According to r2SCAN, BeAg2IBr3 (Cm) has a highest Γ-point phonon frequency of the simulation cell of 480.1 cm^-1 and a mixing energy relative to BeAg2I4 and BeAg2Br4 in the I-42m structure of -0.873 meV/atom.
According to PET-OMAD-S (machine-learned potential), Be4 S3 Se1 (Amm2) has a highest Γ-point phonon frequency of the simulation cell of 609.2 cm^-1 and a mixing energy relative to BeS and BeSe in the P42/mnm structure of 11.07 meV/atom.
According to MACE-MPA-0 (machine-learned potential), Ge1 Si2 Sn1 (Fmm2) has a highest Γ-point phonon frequency of the simulation cell of 313.1 cm^-1.
According to MACE-MPA-0 (machine-learned potential), Al4 Nb5 Ti1 W2 (I4mm) has a highest Γ-point phonon frequency of the simulation cell of 306.9 cm^-1 and a mixing energy relative to Ti3WAl2 and Nb3WAl2 in the P4/mmm structure of 1.303 meV/atom.